[LDA] monoclinic TiMoNi4Si9 in No. 8, Co-on-Ni substitution (site 4 of 4), on 1 of 12 sublattice sites (remark: doubtful: it includes the strain energy of another functional's geometry): substitution energy = -0.62 eV
[BEEF-vdW] CsYZnTe3 in Cmcm, Bi substituting for Te (6-fold site), 1 in 18 (remark: doubtful: it includes the strain energy of another functional's geometry): substitution energy = 2.23 eV
[MACE-MPA-0 (machine-learned potential)] orthorhombic perovskite ScAlO3, Lu-on-Sc substitution, on 1 of 8 sublattice sites: substitution energy = -0.52 eV
[PBEsol] Zr2SnSiTe2 in P-4m2, Hf substituting for Zr, 1 in 8: substitution energy = 0.42 eV